First-principles data

diamond cubic Si, zirconium interstitial defect (Zr<sub>i</sub>), spin magnetic moments of 3 and 2 μB in charge states +1 and 0, respectively by r²SCAN + one-dimensional multiphonon theory with HSE06 coupling (remark: the spin is unsure; from an extrapolated curve; other routes probably dominate; such values missed their lab check badly, and real capture can be far faster) -> direct multiphonon capture cross-section at 300 K (electron capture at charge +1) 1.5e-14 cm²